First-principles data

formula & symmetry & case & functional & remark & result \\
\hline
anatase TiO₂ & - & Cuᵢ & DD-RSH-CAM & a lower state may be missing; this method missed its lab check on levels & ZPL energy for electron capture by the +3 charge state 3.73 eV; relaxation energy for electron capture in charge state +3 1.37 eV; ⟨ħω⟩ (e⁻ capture, initial q = +3) 83 meV; lower bound on the HR factor for electron capture at charge +3 16.5; classical electron capture barrier for charge state +3 1.02 eV; luminescence band maximum for radiative capture of an electron by the defect with charge +3 2.36 eV \\
Al₃YN₄ & Cm & Cu_Al, atomically ordered alloy, substitution at the 2a Wyckoff site, 4 neighbouring N atoms, average site–N distance 1.96 Å & hybrid DFT (HSE06) & this method missed its lab check on levels & zero-phonon energy for hole capture at a centre of charge -2 2.22 eV; reorganization energy for hole capture by the q = -2 defect 0.82 eV; ⟨ħω⟩ (h⁺ capture, initial q = -2) 52 meV; lower-bound Huang-Rhys factor for capture of a hole by the defect with charge -2 15.9; ΔEb (classical, nonradiative hole capture, q = -2) 0.59 eV; Eem (radiative h⁺ capture, initial charge -2) 1.39 eV \\
WO₃ & P2₁/c & Mg_W & r2SCAN with HSE06 band edges & - & ZPL energy for electron capture by the -3 charge state 1.65 eV; relaxation energy for electron capture in charge state -3 1.12 eV; ⟨ħω⟩ (e⁻ capture, initial q = -3) 52 meV; lower bound on the HR factor for electron capture at charge -3 21.5; classical electron capture barrier for charge state -3 0.06 eV \\
h-BN & - & Tiᵢ & DD-RSH-CAM & a lower state may be missing; this method missed its lab check on levels & ZPL energy for electron capture by the +2 charge state 4.19 eV; relaxation energy for electron capture in charge state +2 0.38 eV; ⟨ħω⟩ (e⁻ capture, initial q = +2) 127 meV; lower bound on the HR factor for electron capture at charge +2 3.0; classical electron capture barrier for charge state +2 9.49 eV; luminescence band maximum for radiative capture of an electron by the defect with charge +2 3.80 eV \\
ZrSiO₄ & I4₁/amd & Gd_Si & DD-RSH-CAM & a charge may not be stable; this method missed its lab check on levels & ZPL energy for electron capture by the 0 charge state 5.26 eV; relaxation energy for electron capture in charge state 0 1.85 eV; ⟨ħω⟩ (e⁻ capture, initial q = 0) 87 meV; classical electron capture barrier for charge state 0 1.56 eV; luminescence band maximum for radiative capture of an electron by the defect with charge 0 3.41 eV; FWHM at 300 K of the luminescence from electron capture by a centre of charge 0 0.98 eV \\
Ge4Se3S & P-1 & C on Ge's site, an ordered alloy, on the 2i site with 3 Se neighbours at a mean 2.55 Å & r2SCAN+rVV10 with HSE06 band edges & - & ZPL energy for electron capture by the +1 charge state 0.91 eV; relaxation energy for electron capture in charge state +1 0.43 eV; ⟨ħω⟩ (e⁻ capture, initial q = +1) 19 meV; lower bound on the HR factor for electron capture at charge +1 22.4; classical electron capture barrier for charge state +1 0.13 eV; FWHM at 300 K of the luminescence from electron capture by a centre of charge +1 0.36 eV \\
cubic BAs & F4̄3m & H_As & hybrid DFT (HSE06) & - & zero-phonon energy for hole capture at a centre of charge -1 1.03 eV; reorganization energy for hole capture by the q = -1 defect 0.10 eV; ⟨ħω⟩ (h⁺ capture, initial q = -1) 65 meV; lower-bound Huang-Rhys factor for capture of a hole by the defect with charge -1 1.5; ΔEb (classical, nonradiative hole capture, q = -1) 2.15 eV; Eem (radiative h⁺ capture, initial charge -1) 0.93 eV \\
3C-SiC & F-43m & interstitial Ti & DD-RSH-CAM & a lower state may be missing; this method missed its lab check on levels & zero-phonon energy for hole capture at a centre of charge +2 1.34 eV; reorganization energy for hole capture by the q = +2 defect 0.25 eV; ⟨ħω⟩ (h⁺ capture, initial q = +2) 94 meV; lower-bound Huang-Rhys factor for capture of a hole by the defect with charge +2 2.6; ΔEb (classical, nonradiative hole capture, q = +2) 1.21 eV; Eem (radiative h⁺ capture, initial charge +2) 1.09 eV \\
alpha-AlF₃ & - & Mg_Al & DD-RSH-CAM & a lower state may be missing; this method missed its lab check on levels & ZPL energy for electron capture by the 0 charge state 10.92 eV; relaxation energy for electron capture in charge state 0 2.71 eV; ⟨ħω⟩ (e⁻ capture, initial q = 0) 55 meV; lower bound on the HR factor for electron capture at charge 0 49.7; classical electron capture barrier for charge state 0 6.21 eV; luminescence band maximum for radiative capture of an electron by the defect with charge 0 8.20 eV \\
α-Si3N4 & P31c & interstitial Cr & r2SCAN with HSE06 band edges & a lower state may be missing & ZPL energy for electron capture by the +2 charge state 4.06 eV; relaxation energy for electron capture in charge state +2 1.03 eV; ⟨ħω⟩ (e⁻ capture, initial q = +2) 64 meV; lower bound on the HR factor for electron capture at charge +2 16.2; classical electron capture barrier for charge state +2 2.22 eV; FWHM at 300 K of the luminescence from electron capture by a centre of charge +2 0.66 eV \\
alpha-GaN & - & Bi_Ga & DD-RSH-CAM & - & zero-phonon energy for hole capture at a centre of charge +1 1.82 eV; reorganization energy for hole capture by the q = +1 defect 0.64 eV; ⟨ħω⟩ (h⁺ capture, initial q = +1) 72 meV; lower-bound Huang-Rhys factor for capture of a hole by the defect with charge +1 8.9; ΔEb (classical, nonradiative hole capture, q = +1) 0.54 eV; Eem (radiative h⁺ capture, initial charge +1) 1.18 eV \\
Si2ON2 & Cmc21 & interstitial Zn & DD-RSH-CAM & a lower state may be missing; this method missed its lab check on levels & ZPL energy for electron capture by the +2 charge state 4.16 eV; relaxation energy for electron capture in charge state +2 1.41 eV; ⟨ħω⟩ (e⁻ capture, initial q = +2) 65 meV; lower bound on the HR factor for electron capture at charge +2 21.5; classical electron capture barrier for charge state +2 1.34 eV; luminescence band maximum for radiative capture of an electron by the defect with charge +2 2.75 eV \\
ferroelectric orthorhombic HfO₂ & - & Ba_Hf & r2SCAN with HSE06 band edges + a polaron self-interaction correction & a charge may not be stable & ZPL energy for electron capture by the -1 charge state 4.44 eV; relaxation energy for electron capture in charge state -1 1.28 eV; ⟨ħω⟩ (e⁻ capture, initial q = -1) 68 meV; lower bound on the HR factor for electron capture at charge -1 18.9; classical electron capture barrier for charge state -1 1.94 eV; FWHM at 300 K of the luminescence from electron capture by a centre of charge -1 0.75 eV \\
diamond cubic Si & - & Ag_Si & DD-RSH-CAM & - & ZPL energy for electron capture by the +1 charge state 0.70 eV \\
alpha-Al₂O₃ & - & Mo_Al & r2SCAN with HSE06 band edges & - & ZPL energy for electron capture by the +1 charge state 4.50 eV; relaxation energy for electron capture in charge state +1 1.05 eV; ⟨ħω⟩ (e⁻ capture, initial q = +1) 97 meV; lower bound on the HR factor for electron capture at charge +1 10.8; classical electron capture barrier for charge state +1 2.85 eV; FWHM at 300 K of the luminescence from electron capture by a centre of charge +1 0.77 eV \\
hafnon (HfSiO₄) & - & Sn_Hf & r2SCAN with HSE06 band edges & - & zero-phonon energy for hole capture at a centre of charge -2 5.05 eV; reorganization energy for hole capture by the q = -2 defect 1.15 eV; ⟨ħω⟩ (h⁺ capture, initial q = -2) 76 meV; lower-bound Huang-Rhys factor for capture of a hole by the defect with charge -2 15.1; ΔEb (classical, nonradiative hole capture, q = -2) 3.31 eV; luminescence band width at 300 K for capture of a hole by the defect with charge -2 0.74 eV \\
wurtzite AlN & - & B_N & hybrid DFT (HSE06) & - & zero-phonon energy for hole capture at a centre of charge -1 2.85 eV; reorganization energy for hole capture by the q = -1 defect 0.72 eV; ⟨ħω⟩ (h⁺ capture, initial q = -1) 74 meV; lower-bound Huang-Rhys factor for capture of a hole by the defect with charge -1 9.7; ΔEb (classical, nonradiative hole capture, q = -1) 1.57 eV; Eem (radiative h⁺ capture, initial charge -1) 2.13 eV \\
HfZrO4 & Cmmm & Ga on Hf's site & DD-RSH-CAM & this method missed its lab check on levels & ZPL energy for electron capture by the 0 charge state 4.87 eV; relaxation energy for electron capture in charge state 0 1.69 eV; ⟨ħω⟩ (e⁻ capture, initial q = 0) 49 meV; lower bound on the HR factor for electron capture at charge 0 34.3; classical electron capture barrier for charge state 0 1.50 eV; luminescence band maximum for radiative capture of an electron by the defect with charge 0 3.18 eV \\
tetragonal TiBaO₃ & - & Y_Ba & DD-RSH-CAM & the perfect host is probably unstable at 0 K; this method missed its lab check on levels & zero-phonon energy for hole capture at a centre of charge 0 3.65 eV; reorganization energy for hole capture by the q = 0 defect 1.11 eV; ⟨ħω⟩ (h⁺ capture, initial q = 0) 84 meV; lower-bound Huang-Rhys factor for capture of a hole by the defect with charge 0 13.2; ΔEb (classical, nonradiative hole capture, q = 0) 1.46 eV; Eem (radiative h⁺ capture, initial charge 0) 2.54 eV \\
zinc-blende ZnSe & - & Ge_Zn & hybrid DFT (HSE06) & a charge may not be stable & zero-phonon energy for hole capture at a centre of charge 0 1.31 eV; reorganization energy for hole capture by the q = 0 defect 0.45 eV; ⟨ħω⟩ (h⁺ capture, initial q = 0) 22 meV; lower-bound Huang-Rhys factor for capture of a hole by the defect with charge 0 20.7; ΔEb (classical, nonradiative hole capture, q = 0) 0.41 eV; Eem (radiative h⁺ capture, initial charge 0) 0.86 eV \\
low quartz (SiO₂) & - & Hᵢ & r2SCAN with HSE06 band edges & - & zero-phonon energy for hole capture at a centre of charge -1 4.80 eV; reorganization energy for hole capture by the q = -1 defect 2.39 eV; ⟨ħω⟩ (h⁺ capture, initial q = -1) 80 meV; lower-bound Huang-Rhys factor for capture of a hole by the defect with charge -1 29.8; ΔEb (classical, nonradiative hole capture, q = -1) 0.60 eV; luminescence band width at 300 K for capture of a hole by the defect with charge -1 1.08 eV \\
Al₂MgO₄ spinel & - & In_Mg & r2SCAN with HSE06 band edges & this method missed its lab check on levels & zero-phonon energy for hole capture at a centre of charge 0 5.88 eV; reorganization energy for hole capture by the q = 0 defect 1.08 eV; ⟨ħω⟩ (h⁺ capture, initial q = 0) 90 meV; lower-bound Huang-Rhys factor for capture of a hole by the defect with charge 0 12.0; ΔEb (classical, nonradiative hole capture, q = 0) 5.31 eV; luminescence band width at 300 K for capture of a hole by the defect with charge 0 0.76 eV \\
rhombohedral AlLaO₃ & - & As_Al & r2SCAN with HSE06 band edges & - & zero-phonon energy for hole capture at a centre of charge 0 3.35 eV; reorganization energy for hole capture by the q = 0 defect 1.27 eV; ⟨ħω⟩ (h⁺ capture, initial q = 0) 78 meV; lower-bound Huang-Rhys factor for capture of a hole by the defect with charge 0 16.4; ΔEb (classical, nonradiative hole capture, q = 0) 0.85 eV; luminescence band width at 300 K for capture of a hole by the defect with charge 0 0.78 eV \\
zinc-blende CdS & F-43m & interstitial Cr & hybrid DFT (HSE06) & a lower state may be missing; this method missed its lab check on levels & zero-phonon energy for hole capture at a centre of charge +1 1.12 eV; reorganization energy for hole capture by the q = +1 defect 0.54 eV; ⟨ħω⟩ (h⁺ capture, initial q = +1) 30 meV; lower-bound Huang-Rhys factor for capture of a hole by the defect with charge +1 17.9; ΔEb (classical, nonradiative hole capture, q = +1) 0.16 eV; Eem (radiative h⁺ capture, initial charge +1) 0.58 eV \\